Computed values

Formula & Case & Method & Remark & Result \\
\hline
polar orthorhombic (Pca21) Hf0.5Zr0.5O2 with Gd on 6.25% of the cation sites and compensating vacancies on 1.56% of the O sites & (001) film at +1% biaxial strain, one quasi-random Hf15Zr15Gd2O63 cell, uniform polarization reversal with oxygen crossing the cation planes, through Pbcm & HSE06 on r2SCAN+rVV10 geometries & 4f levels left out & calculated band gap (at the transition state) 4.8 eV \\
the 180° domain wall on (21-30) in wurtzite ZnO & an IDB* with a kink every 2½ cells, whose step moves those kinks, at +3% biaxial strain across the polar axis & HSE06 on r2SCAN+rVV10 geometries & not checked against measurements; small changes of the gap are unreliable & calculated band gap (of a single domain, on the supercell's k-mesh) 2.5 eV; calculated band gap (with the walls, on the supercell's k-mesh) 2.5 eV; valence band edge relative to a single domain's 0.01 eV; conduction band edge relative to a single domain's 0.01 eV \\
Ruddlesden-Popper-type Sr5Ti4O13 & (001) film clamped to the lattice of SrMoO3, space group Cmc21 & HSE06 on r2SCAN+rVV10 geometries & not checked against measurements & calculated band gap 3.5 eV \\
SrHfO3 (perovskite, 8 f.u. cell, 4 Ba in place of Sr) & one quasi-random cell, stress-free, space group Pmm2 & DFT (LDA) & not checked against measurements & calculated band gap 3.9 eV \\
rock salt GaN with In on 8.33% of the cation sites & stress-free, one quasi-random Ga44In4N48 cell & HSE06 on r2SCAN+rVV10 geometries & this method missed its lab check & calculated band gap (counting any defect levels) 1.9 eV \\
O-deficient, Yb-doped monoclinic HfO2 (P21/c), 6.25% of cation sites holding Yb and 1.56% of O sites empty for charge neutrality & stress-free, one quasi-random Hf30Yb2O63 cell & DFT-HSE06 & not checked against measurements; 4f levels left out & calculated band gap (counting any defect levels) 5.2 eV \\
cubic zinc-blende Al0.67Sc0.33N with 2.08% of the cations substituted by B & stress-free, one quasi-random Al31Sc16BN48 cell & r2SCAN+rVV10 & the same calculation in HSE06 missed its lab check & calculated band gap (counting any defect levels) 3.1 eV \\
w-Al0.75Sc0.25N:La with La at 8.33% of cation sites & (0001) film at -1% biaxial strain, one quasi-random Al32Sc12La4N48 cell & HSE06 on r2SCAN+rVV10 geometries & this method missed its lab check & calculated band gap (counting any defect levels) 3.8 eV \\
180° ferroelectric domain wall lying in the (31-40) plane of wurtzite InN & an IDB* with a kink every 3½ cells, whose step moves those kinks, at +4% biaxial strain across the polar axis & r2SCAN+rVV10 & not checked against measurements; one structure has almost no gap; small changes of the gap are unreliable & calculated band gap (of a single domain, on the supercell's k-mesh) 0.1 eV; calculated band gap (with the walls, on the supercell's k-mesh) 0.0 eV; valence band edge relative to a single domain's 0.05 eV; conduction band edge relative to a single domain's -0.03 eV \\
t-phase HfO2 (P42/nmc) with 6.25% Y (cation-site basis) and 1.56% compensating O vacancies (O-site basis) & clamped to the polar phase's (111) plane at +3% biaxial strain, in its own lowest orientation, one quasi-random Hf30Y2O63 cell & HSE06 on r2SCAN+rVV10 geometries & not checked against measurements; the tetragonal cell is distorted, and is tetragonal only on average & calculated band gap (counting any defect levels) 5.9 eV \\
wurtzite GaN with Er on 25% of the cation sites & stress-free, one quasi-random Ga36Er12N48 cell, uniform polarization reversal through the layered hexagonal structure & HSE06 on r2SCAN+rVV10 geometries & 4f levels left out & calculated band gap (at the transition state) 2.2 eV \\
Ruddlesden-Popper-type Ba3Ti2O7 & (001) film at -2% biaxial strain, space group I4/mmm & HSE06 on r2SCAN+rVV10 geometries & not checked against measurements & calculated band gap 3.5 eV \\